Simulation summary

r2SCAN+D3(BJ)-ATM gives the neutral point defect Sr_Sb in double perovskite InSr₂SbO₆ (periodic cell with 40 atoms) a total magnetization of the cell of 3 μ_B and a max. atomic spin moment m_s of 0.360 μ_B. PBEsol gives Nb₂AsP (Cm, monoclinic) a density of electronic states g(E) within roughly 0.4 eV on either side of the Fermi level of 0.274 states/eV per atom. r2SCAN50 gives the neutral point defect V_S (next to 1 Ac, 3 Na and 2 Y) in YAcNa₂S₄ (P2/m, monoclinic) (periodic cell with 32 atoms) a theoretical widest DOS gap near the Fermi level E_F of 3.127 eV and a theoretical energy gap between occupied and unoccupied states of 2.594 eV. LDA gives the point defect Ag_Pb in Ti₃PbO₇ (P2₁/m, monoclinic) (1 out of 4) a theoretical widest DOS gap near the Fermi level E_F of 1.528 eV and a theoretical energy gap between occupied and unoccupied states of 0.114 eV. rev-vdW-DF2 predicts that PdHfAs(101̄0) (P6̄2m, hexagonal) (thickness t = 11.5 Å) has a density of electronic states g(E) within roughly 0.2 eV on either side of the Fermi level of 0.604 states/eV per atom. r2SCAN predicts that the point defect Co_Ti in Au₄Ti (C2/m, monoclinic) (1 out of 6) has a substitution energy E_sub of 1.83 eV. r2SCAN+D3(BJ)+SOC predicts that MoNbHf₂C₄(112̄0) (R3m, rhombohedral) (thickness t = 4.8 Å) (remark: doubtful: it includes the strain energy of another functional's geometry) has a surface energy γ of 3.75 J m-2. r2SCAN predicts that the neutral point defect Co_Mn in CoMnSi₂ (P4/mmm, tetragonal) (32 atoms per supercell, pure elements as reference) has an energy of formation of 0.16 eV. r2SCAN predicts that Zn₃Au₃Ca (P6₃/m, hexagonal) has a unit-cell edge length a of 8.436 Å, a cell length c of 4.149 Å, a crystallographic density D_x of 10.74 g/cm³, an average distance from each atom to its closest neighbor of 2.655 Å and a minimum interatomic distance of 2.614 Å. PBEsol predicts that a (010) film of RuSnSe (about 9 Å thick (on the ordered crystal's own axes)) has a unit-cell edge length a of 6.426 Å, a unit cell dimension b of 6.432 Å, an average distance from each atom to its closest neighbor of 2.447 Å and a vertical distance between the top and bottom atoms of 8.231 Å. DD-RSH-CAM predicts that the point defect La_Zr in zirconium trisulfide (P2₁/m, monoclinic) (1 out of 8) (remark: doubtful: the k-mesh, or the interpolation on it, may be too coarse) has a theoretical energy gap between occupied and unoccupied states of 0.430 eV. r2SCAN predicts that Hf substituting for Y in Y2CoS2Te2O14 (P-1) (1 in 4) (remark: doubtful) has a substitution energy E_sub of 2.05 eV. PBEsol+DMFT gives the neutral point defect V_Al in AlAu₂Mn (P6₃/mmc, hexagonal) (periodic cell with 32 atoms) a largest paramagnetic-state d-shell local moment at long times of 3.953 μ_B and a largest instantaneous d-electron local moment of 4.027 μ_B. HSE06 gives the (010) surface of Ag2GeTe3 (Cc) (13.3 Å film) an IP of 5.36 eV. r2SCAN+SOC predicts that P substituting for Te in Mg3HgTe4 (P-43m) (1 in 16) (remark: doubtful: it includes the strain energy of another functional's geometry) has a substitution energy E_sub of 1.82 eV. DD-RSH-CAM gives Sb substituting for Ni in H2NiC2N4 (Pnnm) (1 in 4) (remark: doubtful) a theoretical widest DOS gap near the Fermi level E_F of 1.927 eV. PET-MAD-S 1.6+D3(BJ) (machine-learned potential) gives KFrCl₂ (R3̄m, rhombohedral) a cell volume per atom of 37.3 Å³/atom. vdW-DF-C09 gives As substituting for Al in V2AlC MAX phase (P63/mmc) (1 in 8) a density of electronic states g(E) within roughly 0.4 eV on either side of the Fermi level of 0.561 states/eV per atom. r2SCAN gives Na2TlAs (P21/m) an orientationally averaged effective hole mass (harmonic average) of 0.901 m0. r2SCAN predicts that the point defect Cu_Ca in tricalcium uranate (R3̄, rhombohedral) (1 out of 12) has a total magnetization of the cell of 1 μ_B and a max. atomic spin moment m_s of 0.633 μ_B. PBEsol+DMFT gives CrMgP₂O₇ (C2, monoclinic) a largest paramagnetic-state d-shell local moment at long times of 3.928 μ_B and a largest instantaneous d-electron local moment of 3.966 μ_B. As measured, undoped InN (P63mc) has a band gap of 0.7 eV (300 K, direct). r2SCAN predicts that Mn substituting for In in wurtzite InN (P63mc) (6.25% Mn) has a theoretical widest DOS gap near the Fermi level E_F of 0.364 eV and a theoretical energy gap between occupied and unoccupied states of 0.000 eV. PBEsol gives the point defect Cu_Ni (site 3 of 4) in NiRu (P3m1, trigonal) (Cu doping level: 6.25%) a density of electronic states g(E) within roughly 0.4 eV on either side of the Fermi level of 1.311 states/eV per atom. optB86b-vdW gives Ge₂STe(112̄0) (R3m, rhombohedral) (thickness t = 8.0 Å) an IP of 4.93 eV.